the aqueous oxidation of the Ge-Sn bond of Ge(OH)3-SnH3 (a cluster model of GeSn) by peracetic acid, 3 further explicit waters, etchant at 1 mol/L, multistep oxidation; ωB97M-V/C-PCM//B3LYP-D4 (remark: this method missed its lab check); Gibbs energy change ΔG for forming the prereaction complex from the separated reactants at 25 °C 21.6 kJ mol⁻¹; Gibbs energy of the first transition state relative to the separated reactants (Sn-O forms and Ge-Sn breaks, 25 °C) 81.3 kJ/mol; free-energy change at 25 °C from the separated reactants to the intermediate with the bond broken and the site left vacant 67.2 kJ mol⁻¹; Gibbs energy of the second transition state relative to the separated reactants (Ge-O forms, O-O breaks and H transfer, 25 °C) 89.4 kJ/mol; relative free energy of the product complex (PC) at 25 °C, with the sum of the isolated reactants set to zero -343.7 kJ mol⁻¹
electron-induced loss of a singly charged chlorine cation from gas-phase MoO2Cl2 leaving neutral MoO2Cl and 2 free electrons; ωB97M-V//ωB97X-D3(BJ) (remark: not checked against measurements); reaction threshold energy from thermochemistry at 0 K 17.09 eV
amorphous InGaZnO4 generated with a cooling rate of 270 K/ps, Ga atom (bonded to 4 O; 2.76 Å from the defect) at interstitial H (charge -1; as H on metal; nearest metals Zn at 1.6 Å, Zn at 2.0 Å, In at 2.7 Å, Ga at 2.8 Å and Zn at 3.1 Å); HSE06 on r2SCAN geometries (remark: such values missed their lab check; a learned potential made the glass; usually not the lowest form at this charge; includes a lasting rearrangement of the glass); ⁷¹Ga C_Q -17.1 MHz
clean monoclinic HfO2(-111) surface, surface O atom (bonded to 3 Hf, and to Mo of the adsorbate; 1.2 Å below the adsorbate-free surface's top heavy atom) beside the adsorbed product of the step MoO2Cl2 → MoO2Cl* + Cl*, surface coverage 0.76 nm⁻²; r2SCAN on r2SCAN+rVV10 geometries (remark: the product may have lower forms); ground-state partial charge on O from Bader analysis -1.30 e; final-state Bader charge of O, including the core-hole charge -0.82 e
Mo(110) surface carrying 10.7 adsorbed nitrogen atoms per nm², with no termination before adsorption, surface unit cell of 0.84 nm²; r2SCAN+rVV10 (remark: a rebuilt layer, which a real surface needn't reach); number of back bonds broken in the simulation cell 4
amorphous InGaZnO_x (In/Ga/Zn molar ratio 3/1/2), O atom (bonded to 3 In and 1 Zn; 3.26 Å from the defect) at interstitial H (charge +1; as a hydroxyl; nearest metals Ga at 2.4 Å, In at 2.6 Å, In at 2.6 Å, Zn at 2.7 Å and In at 2.8 Å); HSE06 on r2SCAN geometries (remark: such values missed their lab check; a learned potential made the glass); nuclear quadrupole coupling constant C_Q of ¹⁷O 3.33 MHz
gaseous tetrakis(diethylamido)zirconium (Zr(NEt2)4), C atom (bonded to 3 H and C; one of 8 alike), isolated-molecule calculation; RPBE ΔSCF on r2SCAN+rVV10 geometries (remark: its lab check passed, but lacked some of these elements); C 1s XPS binding energy on the vacuum scale with single-line experimental calibration 289.91 eV; C 1s CLS relative to C coordinated to 4 H in an isolated CH4 molecule -0.93 eV
CH3N(CH2)CHC(CH2)O adsorbed on Ni-terminated δ-Ni2Si(100) (axes b < a < c); r2SCAN+rVV10//rev-vdW-DF2 (remark: the same calculation in rev-vdW-DF2 missed its lab check); reaction energy of formation from gaseous CH4, H2O, NH3 and H2 5.41 eV
aqueous equilibrium [VO2F2]⁻ + HF + H2O ⇌ [VOF3(OH)(H2O)]⁻; ωB97M-V/SMD//B3LYP-D4 with 12 explicit outer waters plus a DLPNO-CCSD(T) correction found without them (remark: not checked against measurements, and ωB97M-V/SMD's mean absolute error on binding constants is 1.8 log units; a large T1 diagnostic); common logarithm of the reaction equilibrium constant at 25 °C -2.3
gas-phase formation of NbHCl4 and Al(CH3)2Cl from NbCl5 and AlH(CH3)2 via ligand exchange; PW6B95-D3(BJ)//ωB97X-D3(BJ) (remark: not checked against measurements); enthalpy of the singlet transition state for step 2 of 2 relative to the separated reactants at 298 K -120.4 kJ mol⁻¹
Ge (germanium) (Fd-3m), under (111)[-1-12] shear, all other stress components relaxed; r2SCAN meta-GGA (remark: past the first instability in r2SCAN); relative change in shear-plane spacing at 24.5% shear strain 2.3 %; relative change in shear-plane spacing at 26.2% shear strain 2.4 %; relative change in shear-plane spacing at 28% shear strain 2.5 %
the gas-phase reaction CH3C(CH3)C(CH3)CH3 → CH3C(CH3)CCH3 + CH3; PBE0-D3(BJ) (remark: not checked against measurements); Δ_rH(298 K) 393.7 kJ mol⁻¹; reaction entropy at 298 K and 1 bar 177 J/(mol K)
t-zirconia, arsenic dopant on an oxygen site (As_O); HSE06 hybrid DFT; nearest-neighbour As–Zr distance, charge state -1 2.45 Å; off-center displacement of As (charge state -1) 0.39 Å
transition state for H diffusion into Ru(10-10), hydrogen coverage 1.4 nm⁻², connecting the most favorable sites at most 2.15 Å and 2.15–4.3 Å beneath the surface; rev-vdW-DF2; H height above the topmost atoms of the clean surface -2.40 Å; shortest H–Ru distance 1.67 Å; net Bader charge of H -0.19 e
Si (silicon) (P63/mmc), Ge-on-Si substitutional defect at the (0001)-plane I3 (T2) SF, charge state 0; r2SCAN (VASP); defect relaxation volume away from the fault, in the bulk-like region 2.1 Å³
amorphous InGaZnO_x (In/Ga/Zn molar ratio 1/1/4), Zn atom (bonded to 3 O; to 4 O without the defect; 3.33 Å from the defect) at an O vacancy holding one H (charge +1; as H on metal; the missing O was bonded to 4 Zn; nearest metals Zn at 2.1 Å, Zn at 2.3 Å, Zn at 2.4 Å, Zn at 2.6 Å and Zn at 3.3 Å); LAK on r2SCAN geometries (remark: such values missed their lab check; a learned potential made the glass; includes a lasting rearrangement of the glass); electric quadrupole interaction constant C_Q(⁶⁷Zn) 51.2 MHz